Relaxed structures from a DFT study of a Ge dangling bond (backed by three Ge) near the interface of Al2O3 on Ge(001)

They can include metastable forms and reference structures, such as a clean host or a free molecule. Learned potentials proposed many of the starting structures, and made any amorphous part.

A reaction's end (Al52ClGe96H4O90, net moment 1 μB), relaxed in r2SCAN:
243
Lattice="11.3521 0 0 0 11.3521 0 0.9681 0.4424 29.8057" pbc="T T T"
O 8.556 8.782 0.089
Ge 4.433 4.288 0.44
Ge 2.161 2.01 0.485
Ge 5.021 10.58 0.455
Ge 7.405 1.427 0.81
Ge 1.162 6.664 0.874
Ge 7.486 7.494 0.855
Ge 9.917 9.736 0.871
Ge 10.664 5.051 1.029
Ge 3.351 0.338 1.893
Ge 0.332 2.997 1.864
Ge 5.95 3.026 1.97
Ge 3.138 5.779 1.961
Ge 5.855 8.834 2.01
Ge 0.266 8.555 2.137
Ge 8.84 0.099 2.204
Ge 8.831 5.972 2.296
Ge 1.782 10.182 3.281
Ge 10.307 1.619 3.425
Ge 1.753 4.348 3.437
Ge 4.49 7.296 3.371
Ge 4.625 1.621 3.517
Ge 7.337 4.451 3.459
Ge 7.344 10.07 3.557
Ge 10.22 7.356 3.735
Ge 0.363 0.176 4.814
Ge 8.793 2.996 4.829
Ge 5.918 5.892 4.838
Ge 3.076 8.696 4.796
Ge 5.98 0.178 4.936
Ge 3.145 2.99 4.907
Ge 0.329 5.788 4.897
Ge 8.766 8.75 5.042
Ge 1.733 1.564 6.313
Ge 7.41 1.598 6.32
Ge 10.218 4.398 6.275
Ge 4.54 4.456 6.288
Ge 7.347 7.247 6.334
Ge 1.711 7.268 6.285
Ge 4.519 10.078 6.26
Ge 10.26 10.177 6.319
Ge 3.139 0.131 7.71
Ge 8.827 0.197 7.742
Ge 0.275 2.987 7.699
Ge 5.953 3.016 7.694
Ge 3.118 5.845 7.705
Ge 8.805 5.817 7.697
Ge 0.267 8.667 7.692
Ge 5.928 8.686 7.709
Ge 4.553 1.571 9.126
Ge 1.696 4.417 9.121
Ge 7.395 4.403 9.11
Ge 10.203 7.246 9.135
Ge 4.527 7.262 9.116
Ge 1.695 10.078 9.096
Ge 7.378 10.098 9.121
Ge 10.234 1.599 9.156
Ge 11.664 0.156 10.513
Ge 3.071 2.941 10.527
Ge 5.976 5.843 10.477
Ge 3.086 8.66 10.508
Ge 8.768 8.658 10.545
Ge 5.992 0.178 10.557
Ge 8.79 2.992 10.552
Ge 11.634 5.828 10.556
Ge 4.547 4.403 11.821
Ge 4.497 10.092 11.882
Ge 10.216 10.125 11.891
Ge 1.674 1.532 12.024
Ge 7.425 1.576 12.024
Ge 10.238 4.365 11.965
Ge 7.336 7.227 11.968
Ge 1.687 7.286 11.98
Ge 5.919 3.053 13.309
Ge 3.159 5.783 13.255
Ge 8.807 5.788 13.328
Ge 5.848 8.674 13.305
Ge 11.609 8.776 13.356
Ge 3.124 11.435 13.398
Ge 8.932 11.518 13.421
Ge 11.53 2.869 13.463
Ge 1.786 4.315 14.635
Ge 7.334 10.091 14.603
Ge 4.641 1.494 14.719
Ge 10.18 7.308 14.679
Ge 7.443 4.321 14.775
Ge 4.459 7.21 14.755
Ge 1.634 10.154 14.922
Ge 10.116 1.622 15.153
Ge 11.742 5.874 15.825
Ge 6.434 0.494 15.979
Ge 6.247 6.052 15.975
Ge 8.545 8.573 16.015
Ge 3.096 2.789 16.087
Ge 2.759 8.352 16.151
Ge 7.937 2.461 16.352
Ge 0.558 0.43 16.56
O 7.457 7.23 16.666
O 1.471 7.053 16.823
H 11.019 5.187 16.996
O 1.762 1.9 17.078
O 6.363 3.13 17.366
O 9.099 9.492 17.367
H 5.911 11.511 17.364
O 3.562 9.115 17.47
O 3.57 3.545 17.633
O 5.764 5.841 17.706
O 8.7 2.323 18.04
O 11.703 10.992 18.082
O 6.472 9.144 18.177
Al 5.24 4.214 18.376
Al 6.597 7.335 18.521
Al 1.837 3.134 18.552
Al 0.98 6.747 18.578
Al 4.78 9.164 18.671
O 1.674 5.077 18.802
Al 7.04 2.405 18.955
O 11.408 3.045 18.967
Al 8.338 9.358 18.967
O 5.758 1.284 19.226
O 1.262 8.309 19.196
O 10.74 6.195 19.323
O 8.132 7.564 19.376
Al 11.69 9.765 19.369
Al 9.863 2.207 19.509
O 5.059 7.667 19.561
O 6.615 3.948 19.722
O 4.362 4.763 19.813
O 10.052 9.155 19.823
O 4.453 10.382 19.91
Al 11.195 4.566 20.018
O 7.694 10.642 20.026
O 2.49 2.999 20.207
Al 6.013 11.286 20.202
O 8.104 1.867 20.314
Al 2.703 4.913 20.317
Al 9.775 7.426 20.309
O 10.261 0.68 20.533
O 9.76 3.724 20.663
O 1.356 10.681 20.681
Al 5.618 4.417 21.115
O 2.954 6.561 21.069
Al 3.093 10.46 21.068
Al 4.523 7.482 21.246
O 1.052 4.957 21.276
Al 8.544 11.646 21.314
Al 11.618 0.425 21.628
Al 8.386 3.107 21.566
O 5.647 6.112 21.692
O 11.166 7.381 21.706
Al 2.734 2.374 21.847
O 8.771 6.966 21.803
Al 1.393 6.611 21.906
O 3.449 0.636 22.001
O 4.57 3.284 22.044
O 3.511 8.977 21.987
O 6.26 11.5 21.981
O 6.241 8.5 22.099
O 0.974 1.875 22.298
O 7.26 4.2 22.328
Al 7.068 6.966 22.27
O 8.791 1.651 22.534
O 8.501 10.322 22.655
Al 4.905 0.584 23.048
Al 10.035 7.1 23.034
Al 6.758 9.858 23.091
O 11.268 10.875 23.139
O 2.579 3.235 23.475
O 1.724 6.71 23.57
Al 3.853 9.052 23.74
Al 4.3 3.451 23.791
O 7.396 6.428 23.944
Al 9.755 10.231 23.945
O 5.11 10.363 23.862
Al 0.904 2.67 24.008
Al 7.114 4.573 24.081
Al 8.862 1.806 24.235
O 10.389 5.771 24.192
O 9.997 8.442 24.176
O 4.837 1.821 24.292
O 10.303 2.854 24.36
O 4.446 7.592 24.376
O 5.309 4.76 24.516
Al 1.05 10.896 24.537
O 7.384 2.737 24.558
O 2.589 10 24.624
Al 12.136 5.92 24.699
O 7.146 9.105 24.825
O 1.32 1.219 25.036
O 9.039 11.554 24.979
O 0.863 4.226 25.145
Al 9.954 4.363 25.306
Al 4.908 6.336 25.428
Al 7.656 7.455 25.364
O 8.182 4.688 25.644
O 11.237 10.053 25.581
Al 10.72 8.249 25.939
Al 5.19 1.458 26.027
O 12.008 6.962 26.126
O 6.581 11.706 26.151
Al 7.317 3.222 26.305
Al 6.416 9.951 26.257
Al 3.25 10.122 26.348
O 3.744 0.557 26.424
O 9.049 7.628 26.421
O 6.351 6.874 26.464
O 2.772 3.086 26.61
Al 2.159 1.418 26.729
O 3.763 5.881 26.7
Al 8.386 11.646 26.705
O 5.672 2.964 26.797
O 8.491 2.106 26.928
Al 0.936 3.801 26.917
O 10.45 3.912 26.941
O 2.748 8.487 26.951
O 4.881 9.574 26.96
O 1.725 10.963 27.225
Al 2.115 6.819 27.276
O 7.921 9.958 27.313
Al 11.302 10.555 27.43
O 11.979 2.127 27.494
Al 10.182 2.199 27.614
Al 3.465 4.348 27.569
O 9.999 11.725 27.559
O 10.72 8.908 27.654
O 1.77 5.058 27.84
Al 8.992 8.671 27.953
Al 6.411 6.831 28.274
Al 3.866 8.598 28.417
O 6.394 5.193 28.893
O 7.955 7.553 28.929
H 5.6 10.53 28.891
O 2.684 1.382 28.969
Cl 10.423 5.723 29.009
O 2.477 7.347 28.981
Al 2.177 11.067 28.998
O 5.184 7.701 29.054
O 4.026 3.84 29.276
O 11.801 10.818 29.296
O 9.564 2.661 29.363
H 9.534 3.637 29.391
O 3.319 9.916 29.444
O 7.338 0.776 29.696

A reaction's end (Al52ClGe96H4O90, net moment 1 μB), relaxed in r2SCAN under constraints:
243
Lattice="11.3521 0 0 0 11.3521 0 0.9681 0.4424 29.8057" pbc="T T T"
O 8.562 8.776 0.092
Ge 4.447 4.287 0.432
Ge 2.214 1.995 0.484
Ge 5.054 10.557 0.464
Ge 7.421 1.433 0.798
Ge 7.498 7.478 0.844
Ge 1.185 6.671 0.877
Ge 9.922 9.727 0.87
Ge 10.774 4.984 1.173
Ge 3.376 0.307 1.893
Ge 0.396 2.914 1.918
Ge 5.958 3.016 1.965
Ge 3.165 5.783 1.954
Ge 5.885 8.821 2.026
Ge 0.263 8.546 2.145
Ge 8.847 0.095 2.199
Ge 8.846 5.945 2.268
Ge 1.794 10.164 3.283
Ge 4.508 7.292 3.378
Ge 4.636 1.61 3.513
Ge 10.309 1.59 3.453
Ge 1.785 4.354 3.45
Ge 7.349 4.439 3.451
Ge 7.361 10.07 3.564
Ge 10.215 7.337 3.731
Ge 0.376 0.152 4.828
Ge 8.799 2.989 4.835
Ge 5.935 5.882 4.838
Ge 3.088 8.685 4.802
Ge 5.99 0.174 4.939
Ge 3.165 2.978 4.916
Ge 0.336 5.784 4.901
Ge 8.776 8.742 5.045
Ge 1.743 1.556 6.315
Ge 7.42 1.589 6.327
Ge 4.558 4.447 6.293
Ge 10.228 4.389 6.277
Ge 7.357 7.24 6.336
Ge 1.722 7.258 6.291
Ge 4.53 10.072 6.262
Ge 10.272 10.159 6.329
Ge 3.151 0.124 7.713
Ge 8.839 0.187 7.745
Ge 0.285 2.979 7.701
Ge 5.965 3.008 7.702
Ge 3.131 5.835 7.708
Ge 8.816 5.811 7.698
Ge 0.28 8.655 7.702
Ge 5.938 8.679 7.711
Ge 4.561 1.564 9.131
Ge 1.706 4.409 9.123
Ge 7.406 4.399 9.114
Ge 10.211 7.237 9.141
Ge 4.535 7.255 9.118
Ge 1.705 10.073 9.1
Ge 7.386 10.09 9.123
Ge 10.243 1.592 9.158
Ge 3.079 2.936 10.53
Ge 5.986 5.839 10.479
Ge 3.095 8.655 10.51
Ge 8.776 8.652 10.548
Ge 11.673 11.503 10.516
Ge 6.002 0.172 10.56
Ge 8.799 2.986 10.554
Ge 11.644 5.821 10.559
Ge 4.555 4.399 11.822
Ge 4.504 10.088 11.884
Ge 10.223 10.121 11.892
Ge 1.681 1.527 12.026
Ge 7.432 1.573 12.025
Ge 10.246 4.359 11.967
Ge 7.343 7.223 11.971
Ge 1.694 7.282 11.981
Ge 5.924 3.048 13.31
Ge 3.167 5.781 13.255
Ge 8.815 5.784 13.329
Ge 5.855 8.671 13.307
Ge 11.616 8.772 13.357
Ge 3.131 11.431 13.4
Ge 8.941 11.515 13.421
Ge 11.538 2.866 13.464
Ge 1.793 4.313 14.634
Ge 7.341 10.09 14.603
Ge 4.646 1.492 14.722
Ge 10.185 7.306 14.681
Ge 7.446 4.322 14.774
Ge 4.463 7.209 14.755
Ge 1.637 10.153 14.921
Ge 10.119 1.623 15.153
Ge 11.748 5.873 15.824
Ge 6.441 0.494 15.979
Ge 6.25 6.054 15.975
Ge 8.55 8.572 16.016
Ge 3.099 2.789 16.088
Ge 2.761 8.353 16.15
Ge 7.937 2.465 16.351
Ge 0.559 0.433 16.558
O 7.46 7.231 16.664
O 1.474 7.054 16.821
H 11.023 5.182 16.992
O 1.762 1.903 17.077
O 6.362 3.134 17.362
O 9.099 9.496 17.366
H 5.925 11.515 17.367
O 3.562 9.12 17.467
O 3.57 3.548 17.631
O 5.764 5.844 17.705
O 8.699 2.328 18.037
O 11.701 10.995 18.079
O 6.47 9.146 18.173
Al 5.238 4.218 18.375
Al 6.594 7.339 18.522
Al 1.834 3.14 18.551
Al 0.978 6.75 18.577
Al 4.778 9.168 18.669
O 1.674 5.081 18.799
Al 7.037 2.409 18.953
O 11.405 3.05 18.965
Al 8.336 9.362 18.966
O 5.755 1.288 19.221
O 1.259 8.313 19.191
O 10.738 6.198 19.319
O 8.129 7.568 19.374
Al 11.687 9.769 19.368
Al 9.859 2.211 19.509
O 5.056 7.671 19.559
O 6.611 3.951 19.719
O 4.359 4.769 19.81
O 10.049 9.16 19.822
O 4.449 10.387 19.907
Al 11.191 4.569 20.018
O 7.689 10.646 20.022
O 2.487 3.003 20.205
Al 6.008 11.291 20.2
O 8.1 1.871 20.311
Al 2.701 4.917 20.316
Al 9.773 7.43 20.307
O 10.256 0.684 20.53
O 9.756 3.728 20.662
O 1.352 10.686 20.678
Al 5.615 4.421 21.114
O 2.951 6.566 21.066
Al 3.089 10.466 21.065
Al 4.52 7.488 21.245
O 1.049 4.962 21.273
Al 8.539 11.649 21.312
Al 11.614 0.43 21.625
Al 8.381 3.111 21.566
O 5.643 6.116 21.689
O 11.161 7.385 21.702
Al 2.729 2.379 21.845
O 8.766 6.971 21.8
Al 1.39 6.616 21.904
O 3.445 0.642 21.997
O 4.564 3.29 22.041
O 3.504 8.982 21.984
O 6.255 11.506 21.977
O 6.234 8.504 22.095
O 0.97 1.88 22.294
O 7.253 4.203 22.325
Al 7.063 6.971 22.268
O 8.784 1.653 22.531
O 8.494 10.324 22.652
Al 4.901 0.591 23.045
Al 10.031 7.106 23.031
Al 6.751 9.862 23.09
O 11.263 10.881 23.135
O 2.573 3.241 23.471
O 1.719 6.717 23.567
Al 3.844 9.059 23.737
Al 4.293 3.457 23.789
O 7.388 6.433 23.94
Al 9.751 10.237 23.941
O 5.102 10.369 23.857
Al 0.896 2.68 24.004
Al 7.105 4.579 24.08
Al 8.859 1.813 24.231
O 10.384 5.776 24.186
O 9.992 8.449 24.171
O 4.832 1.828 24.288
O 10.298 2.864 24.342
O 4.435 7.598 24.373
O 5.298 4.767 24.515
Al 1.043 10.905 24.535
O 7.382 2.744 24.555
O 2.582 10.01 24.622
Al 12.13 5.926 24.696
O 7.133 9.109 24.822
O 1.312 1.229 25.035
O 9.036 11.561 24.973
O 0.861 4.234 25.142
Al 9.947 4.368 25.298
Al 4.888 6.34 25.427
Al 7.639 7.458 25.362
O 8.176 4.696 25.639
O 11.232 10.06 25.578
Al 10.707 8.255 25.934
Al 5.187 1.466 26.024
O 11.995 6.971 26.118
O 6.574 11.711 26.142
Al 7.318 3.228 26.306
Al 6.408 9.958 26.255
Al 3.243 10.132 26.346
O 3.738 0.567 26.421
O 9.032 7.639 26.413
O 6.332 6.879 26.461
O 2.762 3.099 26.617
Al 2.153 1.429 26.727
O 3.737 5.892 26.697
Al 8.382 11.652 26.7
O 5.675 2.966 26.796
O 8.486 2.107 26.927
Al 0.92 3.806 26.919
O 10.446 3.896 26.92
O 2.733 8.497 26.95
O 4.873 9.579 26.962
O 1.72 10.972 27.224
Al 2.086 6.831 27.277
O 7.916 9.968 27.305
Al 11.296 10.558 27.427
O 11.979 2.13 27.504
Al 10.178 2.2 27.615
Al 3.434 4.368 27.577
O 10.708 8.914 27.648
O 9.996 11.728 27.555
O 1.739 5.072 27.848
Al 8.98 8.675 27.944
Al 6.389 6.839 28.271
Al 3.848 8.604 28.413
O 6.403 5.201 28.89
O 7.899 7.613 28.928
H 5.621 10.497 28.907
O 2.687 1.386 28.974
Cl 10.151 5.711 28.973
O 2.438 7.365 28.981
Al 2.173 11.075 28.996
O 5.138 7.674 29.053
O 4.024 3.858 29.272
O 11.799 10.816 29.296
O 9.567 2.67 29.359
H 9.549 3.656 29.38
O 3.314 9.923 29.446
O 7.354 0.766 29.698

A reaction's end (Al52ClGe96H4O90, net moment 1 μB), relaxed in r2SCAN:
243
Lattice="11.3521 0 0 0 11.3521 0 0.9681 0.4424 29.8057" pbc="T T T"
O 8.433 8.769 0.059
Ge 4.437 4.265 0.435
Ge 5.052 10.561 0.449
Ge 2.098 1.947 0.496
Ge 7.509 1.433 0.681
Ge 9.778 9.658 0.778
Ge 10.625 5.038 0.944
Ge 1.141 6.637 0.87
Ge 7.119 7.055 0.886
H 6.077 5.87 1.146
Ge 3.376 0.325 1.903
Ge 0.306 3.015 1.866
Ge 6.028 2.994 1.924
Ge 3.144 5.787 1.954
Ge 5.928 8.823 1.986
Ge 0.213 8.557 2.078
Ge 8.81 0.057 2.183
Ge 8.841 5.966 2.263
Ge 1.753 10.168 3.224
Ge 4.495 7.33 3.334
Ge 10.287 1.578 3.378
Ge 1.758 4.356 3.418
Ge 7.372 4.428 3.432
Ge 4.656 1.646 3.478
Ge 7.354 10.055 3.552
Ge 10.221 7.337 3.695
Ge 0.372 0.177 4.794
Ge 8.821 2.989 4.823
Ge 5.931 5.895 4.797
Ge 3.078 8.717 4.776
Ge 5.988 0.181 4.918
Ge 3.161 2.995 4.888
Ge 0.339 5.789 4.884
Ge 8.776 8.725 5.033
Ge 4.523 10.092 6.24
Ge 1.748 1.568 6.285
Ge 7.427 1.589 6.297
Ge 10.239 4.396 6.263
Ge 4.558 4.467 6.257
Ge 7.35 7.234 6.315
Ge 1.713 7.277 6.257
Ge 10.266 10.167 6.289
Ge 3.15 0.142 7.7
Ge 8.847 0.196 7.734
Ge 0.3 2.992 7.69
Ge 5.979 3.028 7.678
Ge 8.818 5.816 7.687
Ge 3.14 5.866 7.689
Ge 0.284 8.679 7.689
Ge 5.938 8.69 7.691
Ge 4.572 1.58 9.103
Ge 10.251 1.607 9.141
Ge 1.717 4.428 9.101
Ge 7.415 4.407 9.102
Ge 4.543 7.275 9.107
Ge 10.215 7.25 9.118
Ge 1.714 10.088 9.087
Ge 7.39 10.099 9.103
Ge 6.011 0.188 10.55
Ge 11.682 0.167 10.508
Ge 3.104 2.964 10.521
Ge 11.654 5.841 10.549
Ge 5.996 5.853 10.473
Ge 3.104 8.672 10.509
Ge 8.787 8.671 10.542
Ge 8.81 2.998 10.551
Ge 4.574 4.418 11.824
Ge 4.516 10.104 11.877
Ge 10.238 10.136 11.884
Ge 1.7 1.542 12.005
Ge 7.443 1.583 12.017
Ge 10.26 4.374 11.956
Ge 7.354 7.236 11.961
Ge 1.706 7.294 11.974
Ge 5.941 3.06 13.316
Ge 3.182 5.797 13.26
Ge 8.835 5.804 13.332
Ge 5.871 8.689 13.311
Ge 11.627 8.785 13.356
Ge 3.146 11.451 13.403
Ge 8.957 11.532 13.421
Ge 11.562 2.884 13.458
Ge 1.811 4.328 14.639
Ge 7.363 10.105 14.602
Ge 4.659 1.506 14.731
Ge 10.201 7.325 14.69
Ge 7.461 4.343 14.771
Ge 4.475 7.228 14.757
Ge 1.643 10.168 14.916
Ge 10.133 1.648 15.142
Ge 11.767 5.889 15.831
Ge 6.453 0.497 15.986
Ge 6.267 6.073 15.988
Ge 8.56 8.589 16.03
Ge 3.114 2.804 16.103
Ge 2.767 8.366 16.163
Ge 7.912 2.492 16.386
Ge 0.57 0.454 16.572
O 7.481 7.241 16.662
O 1.495 7.062 16.827
H 11.04 5.193 16.995
O 1.769 1.922 17.083
O 6.376 3.146 17.366
O 9.099 9.518 17.377
H 5.952 11.536 17.385
O 3.571 9.137 17.47
O 3.59 3.558 17.64
O 5.78 5.856 17.714
O 8.7 2.325 18.052
O 11.71 11 18.078
O 6.466 9.143 18.177
Al 5.245 4.233 18.396
Al 1.831 3.154 18.571
Al 0.991 6.751 18.597
Al 6.591 7.349 18.557
Al 4.778 9.173 18.688
O 1.692 5.085 18.8
Al 7.044 2.409 18.98
O 11.4 3.057 18.978
Al 8.352 9.366 18.987
O 5.774 1.267 19.193
O 1.268 8.325 19.182
O 10.747 6.199 19.329
O 8.139 7.573 19.38
Al 11.694 9.777 19.382
Al 9.859 2.207 19.542
O 5.052 7.676 19.578
O 6.598 3.951 19.719
O 4.362 4.778 19.824
O 10.06 9.156 19.828
O 4.45 10.395 19.915
Al 11.183 4.57 20.042
O 7.695 10.645 20.036
O 2.49 3.005 20.214
Al 6.014 11.291 20.211
O 8.098 1.879 20.34
Al 2.706 4.92 20.335
Al 9.783 7.428 20.331
O 10.248 0.678 20.546
O 9.758 3.724 20.688
O 1.35 10.691 20.685
Al 5.621 4.418 21.137
O 2.95 6.567 21.085
Al 3.088 10.471 21.077
O 1.053 4.959 21.277
Al 4.524 7.49 21.275
Al 8.52 11.641 21.356
Al 11.602 0.424 21.649
Al 8.398 3.101 21.614
O 5.653 6.116 21.694
O 11.158 7.372 21.72
O 8.769 6.957 21.805
Al 2.719 2.374 21.859
Al 1.389 6.606 21.932
O 3.449 0.644 21.999
O 4.564 3.285 22.049
O 3.5 8.984 21.985
O 6.271 11.53 21.977
O 6.24 8.501 22.106
O 0.96 1.878 22.302
O 7.252 4.196 22.338
Al 7.07 6.967 22.289
O 8.791 1.644 22.566
O 8.49 10.313 22.681
Al 4.909 0.593 23.047
Al 10.023 7.083 23.058
Al 6.755 9.843 23.13
O 11.254 10.864 23.144
O 2.57 3.232 23.477
O 1.708 6.694 23.592
Al 3.838 9.059 23.741
Al 4.289 3.446 23.802
O 5.098 10.365 23.841
Al 0.891 2.673 24.032
O 7.407 6.429 23.954
Al 9.75 10.222 23.989
Al 7.106 4.572 24.104
O 10.38 5.751 24.21
O 9.965 8.421 24.193
O 4.826 1.816 24.298
Al 8.853 1.807 24.276
O 4.425 7.579 24.334
O 10.289 2.866 24.371
O 5.297 4.762 24.505
Al 1.032 10.885 24.549
O 7.371 2.742 24.58
O 2.572 9.988 24.629
Al 12.123 5.902 24.726
O 7.124 9.108 24.848
O 1.306 1.209 25.036
O 9.009 11.551 24.997
O 0.884 4.212 25.164
Al 9.928 4.357 25.348
Al 4.877 6.334 25.408
Al 7.655 7.459 25.386
O 11.196 10.044 25.568
O 8.155 4.692 25.672
Al 5.161 1.447 26.04
Al 10.686 8.227 25.978
O 11.996 6.944 26.147
O 6.559 11.707 26.176
Al 7.29 3.224 26.342
Al 6.419 9.95 26.305
O 3.717 0.537 26.428
O 6.308 6.879 26.43
Al 3.232 10.105 26.357
O 9.027 7.633 26.46
O 2.785 3.055 26.623
Al 2.13 1.404 26.735
O 3.749 5.854 26.685
Al 8.378 11.657 26.741
O 5.625 2.968 26.801
Al 0.93 3.789 26.945
O 8.469 2.119 26.962
O 10.456 3.924 26.961
O 2.745 8.461 26.957
O 4.865 9.57 26.973
O 1.696 10.936 27.218
Al 2.114 6.784 27.286
O 7.909 9.957 27.349
Al 11.263 10.557 27.424
O 11.972 2.121 27.511
O 9.988 11.732 27.549
Al 3.51 4.302 27.578
Al 10.152 2.235 27.746
O 10.713 8.908 27.664
O 1.804 5.021 27.871
Al 8.985 8.679 28.07
Al 6.34 6.802 28.226
Al 3.851 8.589 28.428
O 6.14 5.13 28.724
Cl 10.494 5.858 28.933
O 7.899 7.461 28.872
H 5.544 10.52 28.91
O 2.654 1.325 28.987
O 2.484 7.321 28.989
Al 2.124 11.019 28.993
O 5.179 7.716 29.066
O 11.759 10.803 29.297
O 9.658 2.567 29.433
O 3.972 3.747 29.368
O 3.278 9.891 29.464
O 7.301 0.791 29.692
